Calculated properties

Task: estimate the PBEsol on HSE06 geometries result for C_{i}–Au_{Si} in diamond cubic Si (charge -2, spin 1/2, about Cs symmetry, nucleus: Si with 4 Si at 2.33 to 2.37 Å, 3.29 Å from the atom with the most spin, mean of 2 alike) (remark: another electronic state than HSE06's; the isotropic part lacks core polarization).
Answer: ²⁹Si isotropic hf coupling (A_xx + A_yy + A_zz)/3 -32.9 MHz and silicon-29 dipolar hyperfine coupling constant (A∥ − A_iso)/2 -1.06 MHz